Computed values

BaSrMgTe3 (Cmcm) (on the lattice of BaCaMgTe3) was studied in DFT (r2SCAN), where its calculated electronic band gap equals 1.86 eV. Cs2GaScO4 (P2/m) was studied in DFT (PBEsol), where its mean atomic volume equals 15.1 A^3/atom.